Calculations on AuCu (#221) with PBEsol+SOC (remark: doubtful) yield a Fermi velocity averaged over the Fermi surface of 10.47 10⁵ m/s.
Calculations on W2RuAl (#65) with rSCAN (remark: doubtful) yield a Fermi velocity averaged over the Fermi surface of 3.903 10⁵ m/s.
Calculations on In (P63/mmc) (started as P63/mmc) with GAM (remark: doubtful) yield a Fermi velocity averaged over the Fermi surface of 10.37 10⁵ m/s and a relative energy vs. the I4/mmm polymorph of 3.26 meV atom⁻¹.
Calculations on VPt3 (#221) (under uniaxial strain of -1% in the [111] direction) with MN15-L (remark: doubtful) yield a Fermi velocity averaged over the Fermi surface of 2.937 10⁵ m/s.
Calculations on GeSb (#225) with r2SCAN meta-GGA (remark: doubtful) yield a Fermi velocity averaged over the Fermi surface of 14.92 10⁵ m/s.
With WC, we obtain for CaLa2Cu (P4/mmm) (remark: doubtful) a Fermi velocity averaged over the Fermi surface of 2.301 10⁵ m/s.
Calculations on BaIrNiCu (#160) ((0001) in-plane biaxial strain of +0.8%) with GGA-PBEsol (remark: doubtful) yield a Fermi velocity averaged over the Fermi surface of 2.281 10⁵ m/s.
Calculations on BaLa2Cd (#99) with LDA (VWN) (remark: doubtful) yield a Fermi velocity averaged over the Fermi surface of 2.423 10⁵ m/s.
Calculations on CaLa2Zn (#123) ((100) in-plane biaxial strain of -1.6%) with HSE06 hybrid DFT (remark: doubtful) yield a Fermi velocity averaged over the Fermi surface of 3.302 10⁵ m/s.
Calculations on RhPtZnGa (Pmmm) with r2SCAN meta-GGA (remark: doubtful) yield a Fermi velocity averaged over the Fermi surface of 6.020 10⁵ m/s.
With HSE06 hybrid DFT, we obtain for Sc2AuIn (#123) (remark: doubtful) a Fermi velocity averaged over the Fermi surface of 6.132 10⁵ m/s.
With LAK, we obtain for MgAg2Sn (#123) (remark: doubtful) a Fermi velocity averaged over the Fermi surface of 10.70 10⁵ m/s.
With GGA-PBEsol, we obtain for HfCd (#129) (remark: doubtful) a Fermi velocity averaged over the Fermi surface of 4.103 10⁵ m/s.
With HSE06 hybrid DFT, we obtain for Nb2MoZn (P4/mmm) (-1.5% uniaxial strain along [110]) (remark: doubtful) a Fermi velocity averaged over the Fermi surface of 5.186 10⁵ m/s.
With DFT-LDA, we obtain for AgInTe2 (R-3m) (on the lattice of AgBiTe2) a Fermi velocity averaged over the Fermi surface of 6.134 10⁵ m/s.
Calculations on Sr2NiCu (#160) with GGA-PBEsol (remark: doubtful) yield a Fermi velocity averaged over the Fermi surface of 3.720 10⁵ m/s.